orthorhombic RuOF₂ (Pca2₁, No. 29) / DFT-HSE06 / calculated minimum direct band gap: 2.32 eV
trigonal BaMnCr₂O₈ (P-3m1, No. 164) / DFT-HSE06 / calculated minimum direct band gap: 2.73 eV
monoclinic PdTaF₆ (C2/m, No. 12) / DFT-HSE06 / calculated minimum direct band gap: 3.45 eV
monoclinic In₂SiF₈ (C2/m, No. 12) / r2SCAN+rVV10 / calculated minimum direct band gap: 2.62 eV
rhombohedral CsK₂CoH₆ (R-3, No. 148) / DFT-r2SCAN / calculated minimum direct band gap: 2.56 eV
portlandite (slaked lime) / DFT-HSE06 / calculated minimum direct band gap: 6.13 eV / calculated band gap including spin-orbit coupling: 6.12 eV
(H3O)Nd(SO4)2 (P21/c) / DFT-HSE06 (remark: 4f levels left out) / calculated minimum direct band gap: 7.60 eV
monoclinic ZrTi₂O₆ (Cm, No. 8) / DFT-HSE06 / calculated minimum direct band gap: 4.68 eV / calculated band gap including spin-orbit coupling: 4.68 eV
triclinic Na₆Be₈O₁₁ (P-1, No. 2) / GW (G₀W₀@r2SCAN) / calculated minimum direct band gap: 7.05 eV / quasiparticle residue at the top of the valence band: 0.80 / CBM quasiparticle weight Z: 0.87
CaCu2SnS4 (I-42m) / DFT-HSE06 / calculated minimum direct band gap: 1.86 eV / calculated band gap including spin-orbit coupling: 1.85 eV / calculated Eg^dir (with SOC): 1.85 eV
rhombohedral CsK₂InBr₆ (R3, No. 146) / DFT-HSE06 / calculated minimum direct band gap: 4.24 eV / calculated band gap including spin-orbit coupling: 4.02 eV
LiMnO2 (Pmmn) / DFT-HSE06 / calculated minimum direct band gap: 3.41 eV
Na2ZnGeS4 (I-4) / DFT-HSE06 / calculated minimum direct band gap: 3.65 eV / calculated band gap including spin-orbit coupling: 3.65 eV
orthorhombic Rb₂FeSnBr₆ (Immm, No. 71) / r2SCAN+U+rVV10 / calculated minimum direct band gap: 2.23 eV / calculated band gap including spin-orbit coupling: 2.02 eV
BaFe2I8 (C2/m) / DFT-HSE06 / calculated minimum direct band gap: 2.22 eV / calculated band gap including spin-orbit coupling: 2.02 eV
NaSrAs (P-62m) / DFT-HSE06 / calculated minimum direct band gap: 1.61 eV / calculated band gap including spin-orbit coupling: 1.57 eV
triclinic manganese mononitride (P-1, No. 2) / DFT-HSE06 / calculated minimum direct band gap: 1.88 eV
hexagonal Ba₃Rh₂MoO₉ (P6₃/mmc, No. 194) / DFT-HSE06 / calculated minimum direct band gap: 2.41 eV / calculated band gap including spin-orbit coupling: 2.36 eV
monoclinic Fr₂(OH)Br (P2₁/m, No. 11) / DFT-HSE06 / calculated minimum direct band gap: 4.60 eV / calculated band gap including spin-orbit coupling: 4.24 eV / calculated Eg^dir (with SOC): 4.43 eV
BaB2C2 (P4/mbm) / DFT-HSE06 / calculated minimum direct band gap: 0.41 eV / calculated band gap including spin-orbit coupling: 0.10 eV / calculated Eg^dir (with SOC): 0.30 eV
monoclinic zinc orthotellurate (C2/c, No. 15) / DFT-HSE06 / calculated minimum direct band gap: 3.52 eV / calculated band gap including spin-orbit coupling: 3.24 eV / calculated Eg^dir (with SOC): 3.52 eV
trigonal Na₂(NH₃)₂B₁₂H₁₂ (P-3m1, No. 164) / r2SCAN+rVV10 / calculated minimum direct band gap: 5.67 eV
monoclinic Na₂NpPuCl₈ (P2/m, No. 10) / DFT-HSE06 / calculated minimum direct band gap: 2.69 eV
monoclinic BaMg₃GeN₄ (Cm, No. 8) / DFT-HSE06 / calculated minimum direct band gap: 2.72 eV / calculated band gap including spin-orbit coupling: 2.72 eV
Na2Ni2ZrS4 (P-1) / DFT-HSE06 / calculated minimum direct band gap: 0.73 eV
triclinic C₁₂H₁₇MnN₃ (P-1, No. 2) / r2SCAN+rVV10 / calculated minimum direct band gap: 2.59 eV
MgCr2Se4 (Fd-3m) / DFT-HSE06 / calculated minimum direct band gap: 2.11 eV
orthorhombic K₂LiMnBr₅ (Cmc2₁, No. 36) / DFT-HSE06 / calculated minimum direct band gap: 4.97 eV
rhombohedral GaSnCl₃ (R-3, No. 148) / r2SCAN+rVV10 / calculated minimum direct band gap: 3.39 eV / calculated band gap including spin-orbit coupling: 3.22 eV
tetragonal Cs₂PdBrCl₅ (I4mm, No. 107) / DFT-HSE06 / calculated minimum direct band gap: 2.16 eV / calculated band gap including spin-orbit coupling: 1.92 eV / calculated Eg^dir (with SOC): 2.15 eV
C8H14N2O2 (P-1) / DFT-HSE06 / calculated minimum direct band gap: 4.30 eV / calculated band gap including spin-orbit coupling: 4.27 eV
Rb5O2F (Cmcm) / DFT-HSE06 / calculated minimum direct band gap: 1.42 eV / calculated band gap including spin-orbit coupling: 1.40 eV